First-principles data

crystal & symmetry & case & theory & result \\
\hline
Fe3Al & Fm-3m & neutral O interstitial, 32-atom cell & PBEsol+DMFT & largest lasting moment of a d shell in the paramagnet 2.312 μB; largest instantaneous moment of a d shell 2.606 μB \\
GeSi7 & Pmn21 & neutral Si vacancy (site 6 of 7), 32-atom cell & GFN1-xTB (tight binding) & calculated gap between filled and empty levels 0.000 eV \\
Sr3CoPtO6 & R-3c & In substituting for Co, 1 in 4 & r²SCAN+rVV10 & net spin moment of the cell 8 μB; largest spin moment on one atom 2.433 μB \\
intermetallic CoAu$_2$Zn$_5$ & I4/mmm, tetragonal & (100) slab, 5.9 Å film & PET-OMat-S (machine-learned potential) & surface energy 1.0 J/m2 \\